Calculated properties

We ran r2SCAN+SOC on cubic RuPdAs [#216] (remark: doubtful: it includes the strain energy of another functional's geometry) and found that its formation energy is -0.2 eV per atom.

When the (010) surface of MgCdZnTe3 [Imm2] (6.7 Å film) is calculated with HISS, the electron affinity is 3.3 eV.

When the (100) surface of B5As3Sb2 [C2] (11.7 Å film) is calculated with HISS, the calculated smallest direct gap is 0.859 eV.

We ran vdW-DF-cx on the neutral point defect B<sub>i</sub> in hexagonal YPd<sub>2</sub>Sb [#194] (32-atom simulation cell, with respect to the elemental phases) (remark: doubtful: it includes the strain energy of another functional's geometry) and found that its formation energy is 1.3 eV.